Simulation summary

Q: What does transition-state theory on r2SCAN+rVV10 give for the reaction MoCl5 → MoCl4* + Cl* at a full inhibitor layer of pentanenitrile (bound by BuCN → C5H8N* + ½ H2; 2.8 per nm²), less one molecule per cell, on bare TiN(100) (1.78 nm² cell, gas at 10 Pa) (remark: not checked against measurements; an unconfirmed saddle; its electronic state is in doubt; the product can fall back, so it assumes a further step that takes 1 s; with estimated vibrations)?
A: The lg(r_net / s⁻¹) per site, competing pathways excluded, T = 250 °C is 1.2, the lg(r_net / s⁻¹) per site, competing pathways excluded, T = 400 °C is 1.0 and the lg(r_net / s⁻¹) per site, competing pathways excluded, T = 550 °C is 1.0.

Task: estimate the optB88-vdW//r2SCAN+rVV10 result for the reaction O-H* + SiHCl3 → O-SiCl3* + H2 on a-Al2O3 with a surface OH coverage of 7.2 per nm² (1.11 nm² cell) (remark: r2SCAN+rVV10 missed its lab check on barriers; a higher saddle may lie on the way; one patch of a glass that a learned potential made; other bonds change too; the slab has a lower form).
Answer: transition-state energy referenced to the reactants at infinite separation -0.32 eV

Task: estimate the RPBE//r2SCAN+rVV10 result for the reaction Mo(CO)6 → MoC4O4* + CO* + CO* on bare WC(0001), ending in W (0.88 nm² cell) (remark: not checked against measurements; other bonds change too).
Answer: ΔE, separated reactants → adsorbed products, annealed surface -2.39 eV

Task: estimate the transition-state theory on r2SCAN+rVV10 result for the reaction Si-H* + MoCl5 → Si-MoCl4* + HCl on 4H-SiC(0001) slab with every top-layer silicon atom terminated by one hydrogen atom (0.98 nm² cell, gas at 10 Pa) (remark: this method missed its lab check on sticking probabilities; from a constrained structure, not a true saddle; on the hexagonally stacked one of this polytype's two terraces; with estimated vibrations).
Answer: lg(r_net / s⁻¹) per site, competing pathways excluded, T = 150 °C -19.7, lg(r_net / s⁻¹) per site, competing pathways excluded, T = 250 °C -16.1, lg(r_net / s⁻¹) per site, competing pathways excluded, T = 350 °C -13.7 and lg(r_net / s⁻¹) per site, competing pathways excluded, T = 450 °C -11.8

Q: What does r2SCAN+rVV10 give for the reaction O-H* + Ta(NtBu)(NMe2)3 → O-Ta(NHtBu)(NMe2)3* (Ta(NtBu)(NMe2)3 = (tert-butylimido)tris(dimethylamido)tantalum) at a full inhibitor layer of (dimethylamino)trimethylsilane (bound by SiMe3(NMe2) + H* → SiC3H9* + C2H7N; 2.8 per nm²) on a-SiO2 with a surface OH coverage of 4.1 per nm² (1.45 nm² cell) (remark: one patch of a glass that a learned potential made; the slab has a lower form)?
A: The dTS(H–N), reacting atoms is 1.03 Å, the dTS(Ta–O), reacting atoms is 3.00 Å and the dTS(O–H), reacting atoms is 2.17 Å.

Task: estimate the transition-state theory on HSE06-D3(BJ)//r2SCAN+rVV10 result for the reaction O-H* + Mo(NMe2)4 → O-Mo(NMe2)3* + HNMe2 (Mo(NMe2)4 = tetrakis(dimethylamido)molybdenum) on amorphous HfO2 with 6.7 OH per nm² (1.19 nm² cell, gas at 10 Pa) (remark: r2SCAN+rVV10 missed its lab check on sticking probabilities; a spin crossing wasn't calculated; its electronic state is in doubt; one patch of a glass that a learned potential made; the path was followed in a higher electronic state).
Answer: log10 kr (reverse reaction, kr in s⁻¹) at 250 °C 4.1 and log10 of the reactive sticking coefficient at 250 °C -0.1

Task: estimate the RPBE//r2SCAN+rVV10 result for the reaction C6H5S* + H2O → PhSH + OH* at a full inhibitor layer of benzenethiol (bound by PhSH → C6H5S* + ½ H2; 2.0 per nm²) on clean W(110) (1.48 nm² cell) (remark: r2SCAN+rVV10 missed its lab check on layers' densities and losses).
Answer: reaction barrier from the adsorbed state 1.30 eV, transition-state energy referenced to the reactants at infinite separation 1.39 eV, ΔEr for forming the adsorbed products from the non-interacting reactants 1.18 eV, reaction energy from the separated reactants to the separated products 1.78 eV, ΔE, separated reactants → separated products, annealed surface 1.47 eV and desorption energy E_des of the gas-phase product 0.60 eV

Task: estimate the rev-vdW-DF2//r2SCAN+rVV10 result for the reaction MoO2Cl2 → MoOCl2* + O* at a full inhibitor layer of butylphosphonic acid (bound by BuPO3H2 → PC4H10O3* + ½ H2; 5.4 per nm²) on clean Co(0001) (1.47 nm² cell) (remark: not checked against measurements; the inhibitors move aside, over an unknown barrier).
Answer: ΔEr for forming the adsorbed products from the non-interacting reactants 1.84 eV